Computed values

the reaction SiH2Br* → SiHBr* + H* on Mo(110) by rev-vdW-DF2 → Si-H distance in the transition state (breaking bond) 1.85 Å, magnitude of the transition state's imaginary frequency (rigid slab) 393 cm-1, net Bader charge on the adsorbate in the transition state -0.63 e, zero-point correction to the forward barrier -0.08 eV
H transfer from adsorbed SiHCl to the Ni/Si-terminated NiSi(010) surface (unit cell with b < a < c) to give SiCl* and H* by rev-vdW-DF2 (remark: the saddle has no imaginary mode on a rigid slab) → Si-H distance in the transition state (breaking bond) 2.17 Å, net Bader charge on the adsorbate in the transition state -0.38 e, zero-point correction to the forward barrier -0.05 eV
surface reaction Si₃H₈* → SiH₃SiH₂SiH₂* + H* on the Ni-terminated δ-Ni₂Si(100) surface (axes b < a < c) by rev-vdW-DF2 (remark: the barrier may be too low, as DFT didn't follow the whole path; it probably has a faster way to split) → Si-H distance in the transition state (breaking bond) 2.10 Å, magnitude of the transition state's imaginary frequency (rigid slab) 395 cm-1, net Bader charge on the adsorbate in the transition state 0.20 e, zero-point correction to the forward barrier -0.04 eV
SiH₃I* → SiH₂I* + H* on the Si-terminated NiSi₂(111) surface by rev-vdW-DF2 → Si-H distance in the transition state (breaking bond) 1.69 Å, magnitude of the transition state's imaginary frequency (rigid slab) 456 cm-1, net Bader charge on the adsorbate in the transition state -0.20 e, zero-point correction to the forward barrier -0.11 eV
SiH₃N(CH₃)₂* dissociation to SiH₂N(CH₃)₂* + H* over the hexagonal MoSi₂(101̄1) surface with Si termination by rev-vdW-DF2 → Si-H distance in the transition state (breaking bond) 1.56 Å, magnitude of the transition state's imaginary frequency (rigid slab) 117 cm-1, net Bader charge on the adsorbate in the transition state -0.26 e, zero-point correction to the forward barrier -0.03 eV
Rh(211): SiH₃OC(CH₃)(CHC(CH₃)(O))* -> SiH₂OC(CH₃)(CHC(CH₃)(O))* + H* by rev-vdW-DF2 (remark: it probably has a faster way to split; the saddle is mainly another motion than the bond's breaking) → Si-H distance in the transition state (breaking bond) 1.52 Å, magnitude of the transition state's imaginary frequency (rigid slab) 71 cm-1, net Bader charge on the adsorbate in the transition state -0.29 e, zero-point correction to the forward barrier -0.04 eV
SiHCH₂CHCH₂* dissociation to SiCH₂CHCH₂* + H* on Si-terminated PtSi(011) (cell axes ordered b < a < c) by rev-vdW-DF2 → Si-H distance in the transition state (breaking bond) 1.73 Å, magnitude of the transition state's imaginary frequency (rigid slab) 202 cm-1, net Bader charge on the adsorbate in the transition state -0.79 e, zero-point correction to the forward barrier -0.09 eV
breakup of surface-bound SiHI into surface-bound SiI and H fragments on (021)-oriented, Si-terminated C49 TiSi₂ (crystal axes chosen so that a < c < b) by rev-vdW-DF2 → Si-H distance in the transition state (breaking bond) 2.15 Å, magnitude of the transition state's imaginary frequency (rigid slab) 662 cm-1, net Bader charge on the adsorbate in the transition state -0.54 e, zero-point correction to the forward barrier -0.08 eV
loss of one H atom from adsorbed Si₂H₆ to the W(110) surface, leaving SiH₃SiH₂* and H* by rev-vdW-DF2 (remark: it probably has a faster way to split; further bonds break past the saddle) → Si-H distance in the transition state (breaking bond) 2.03 Å, magnitude of the transition state's imaginary frequency (rigid slab) 492 cm-1, net Bader charge on the adsorbate in the transition state -1.05 e, zero-point correction to the forward barrier -0.05 eV
SiHCl₂* → SiCl₂* + H* on the Si-terminated Mo₃Si(110) surface by rev-vdW-DF2 → Si-H distance in the transition state (breaking bond) 1.99 Å, magnitude of the transition state's imaginary frequency (rigid slab) 424 cm-1, net Bader charge on the adsorbate in the transition state -0.47 e, zero-point correction to the forward barrier -0.07 eV